First-principles data

Task: estimate the transition-state theory on r2SCAN+rVV10 result for a single Ni adatom at a type-A step edge (square microfacet) of Re(0001) (remark: this method missed its lab check on barriers; the prefactor is assumed, and may be tenfold off).
Answer: single-path rate of adatom descent at the step via atomic exchange at 25 °C 38 s⁻¹, single-path rate of adatom descent at the step via atomic exchange at 100 °C 6200 s⁻¹, single-path rate of adatom descent at the step via atomic exchange at 250 °C 2.1e+06 s⁻¹ and single-path rate of adatom descent at the step via atomic exchange at 400 °C 5.2e+07 s⁻¹

Task: estimate the transition-state theory on PBEsol with r2SCAN+rVV10's prefactor result for a single Ti adatom at a close-packed step of W(110) (remark: the same calculation in r2SCAN+rVV10 missed its lab check on barriers; the prefactor is assumed, and may be tenfold off).
Answer: single-path rate of adatom descent at the step via atomic exchange at 25 °C 3.3e-14 s⁻¹, single-path rate of adatom descent at the step via atomic exchange at 100 °C 5.5e-09 s⁻¹, single-path rate of adatom descent at the step via atomic exchange at 250 °C 0.0049 s⁻¹ and single-path rate of adatom descent at the step via atomic exchange at 400 °C 9.8 s⁻¹

Q: What does transition-state theory on RPBE give for a single In adatom at a close-packed step of fcc Co(100) (remark: the same calculation in r2SCAN+rVV10 missed its lab check on barriers; the prefactor is assumed, and may be tenfold off)?
A: The single-path rate of adatom descent at the step via atomic exchange at 25 °C is 0.0022 s⁻¹, the single-path rate of adatom descent at the step via atomic exchange at 100 °C is 2.2 s⁻¹, the single-path rate of adatom descent at the step via atomic exchange at 250 °C is 5800 s⁻¹ and the single-path rate of adatom descent at the step via atomic exchange at 400 °C is 460000 s⁻¹.

Task: estimate the transition-state theory on r2SCAN+rVV10 with PBEsol's prefactor result for a single Bi adatom at a type-A step edge (square microfacet) of Rh(111) (remark: this method missed its lab check on barriers; the slab's magnetism may be an artefact; the prefactor is assumed, and may be tenfold off).
Answer: single-path rate of adatom descent at the step via atomic exchange at 25 °C 0.36 s⁻¹, single-path rate of adatom descent at the step via atomic exchange at 100 °C 120 s⁻¹, single-path rate of adatom descent at the step via atomic exchange at 250 °C 91000 s⁻¹ and single-path rate of adatom descent at the step via atomic exchange at 400 °C 3.6e+06 s⁻¹

Q: What does transition-state theory on RPBE with r2SCAN+rVV10's prefactor give for Cr/Cu(100), single adatom at a close-packed step (remark: the same calculation in r2SCAN+rVV10 missed its lab check on barriers; the prefactor is assumed, and may be tenfold off)?
A: The single-path rate of adatom descent at the step via atomic exchange at 25 °C is 9300 s⁻¹, the single-path rate of adatom descent at the step via atomic exchange at 100 °C is 480000 s⁻¹, the single-path rate of adatom descent at the step via atomic exchange at 250 °C is 4.3e+07 s⁻¹ and the single-path rate of adatom descent at the step via atomic exchange at 400 °C is 5.3e+08 s⁻¹.

Q: What does transition-state theory on RPBE with PBEsol's prefactor give for a single Ta adatom at a type-A step edge (square microfacet) of Pt(111) (remark: the same calculation in r2SCAN+rVV10 missed its lab check on barriers; the adatom is metastable, as it's lower once it enters or rearranges the surface; the prefactor is assumed, and may be tenfold off; only a scale, as the barrier is under 3 kT)?
A: The single-path rate of adatom descent at the step via atomic exchange at 25 °C is 2e+12 s⁻¹, the single-path rate of adatom descent at the step via atomic exchange at 100 °C is 2.2e+12 s⁻¹, the single-path rate of adatom descent at the step via atomic exchange at 250 °C is 2.4e+12 s⁻¹ and the single-path rate of adatom descent at the step via atomic exchange at 400 °C is 2.5e+12 s⁻¹.

Task: estimate the transition-state theory on RPBE with r2SCAN+rVV10's prefactor result for Nb/Mo(110), single adatom at a close-packed step (remark: the same calculation in r2SCAN+rVV10 missed its lab check on barriers; the prefactor is assumed, and may be tenfold off).
Answer: single-path rate of adatom descent at the step via atomic exchange at 25 °C 4.4 s⁻¹, single-path rate of adatom descent at the step via atomic exchange at 100 °C 940 s⁻¹, single-path rate of adatom descent at the step via atomic exchange at 250 °C 430000 s⁻¹ and single-path rate of adatom descent at the step via atomic exchange at 400 °C 1.3e+07 s⁻¹

Q: What does transition-state theory on r2SCAN+rVV10 give for a single Bi adatom at an A step (with a square microfacet) of Zn(0001) (remark: this method missed its lab check on barriers; only a scale, as the barrier is under 3 kT)?
A: The single-path rate of adatom descent at the step via atomic exchange at 25 °C is 1.7e+11 s⁻¹, the single-path rate of adatom descent at the step via atomic exchange at 100 °C is 2.6e+11 s⁻¹, the single-path rate of adatom descent at the step via atomic exchange at 250 °C is 4.2e+11 s⁻¹ and the single-path rate of adatom descent at the step via atomic exchange at 400 °C is 5.5e+11 s⁻¹.

Task: estimate the transition-state theory on PBEsol with r2SCAN+rVV10's prefactor result for a single Co adatom at an A step (with a square microfacet) of Au(111) (remark: the same calculation in r2SCAN+rVV10 missed its lab check on barriers; the prefactor is assumed, and may be tenfold off; only a scale, as the barrier is under 3 kT).
Answer: single-path rate of adatom descent at the step via atomic exchange at 100 °C 1.1e+11 s⁻¹, single-path rate of adatom descent at the step via atomic exchange at 250 °C 2.4e+11 s⁻¹ and single-path rate of adatom descent at the step via atomic exchange at 400 °C 3.8e+11 s⁻¹

Q: What does transition-state theory on PBEsol give for a single Mg adatom at a type-A step edge (square microfacet) of Pd(111) (remark: the same calculation in r2SCAN+rVV10 missed its lab check on barriers; the prefactor is assumed, and may be tenfold off)?
A: The single-path rate of adatom descent at the step via atomic exchange at 25 °C is 2800 s⁻¹, the single-path rate of adatom descent at the step via atomic exchange at 100 °C is 180000 s⁻¹, the single-path rate of adatom descent at the step via atomic exchange at 250 °C is 2.1e+07 s⁻¹ and the single-path rate of adatom descent at the step via atomic exchange at 400 °C is 3e+08 s⁻¹.

Q: What does transition-state theory on PBEsol give for a lone Bi adatom on stepped Ti(0001) at the B step (triangular microfacet) (remark: the same calculation in r2SCAN+rVV10 missed its lab check on barriers; the program warned about an electronic state; the prefactor is assumed, and may be tenfold off; only a scale, as the barrier is under 3 kT)?
A: The single-path rate of adatom descent at the step via atomic exchange at 25 °C is 4.1e+11 s⁻¹, the single-path rate of adatom descent at the step via atomic exchange at 100 °C is 4.9e+11 s⁻¹, the single-path rate of adatom descent at the step via atomic exchange at 250 °C is 6e+11 s⁻¹ and the single-path rate of adatom descent at the step via atomic exchange at 400 °C is 6.7e+11 s⁻¹.

Task: estimate the transition-state theory on r2SCAN+rVV10 with PBEsol's prefactor result for a lone Sb adatom on stepped Hf(0001) at the B step (triangular microfacet) (remark: this method missed its lab check on barriers; the program warned about an electronic state; the slab's magnetism may be an artefact; the prefactor is assumed, and may be tenfold off; only a scale, as the barrier is under 3 kT).
Answer: single-path rate of adatom descent at the step via atomic exchange at 250 °C 1.4e+11 s⁻¹ and single-path rate of adatom descent at the step via atomic exchange at 400 °C 2.5e+11 s⁻¹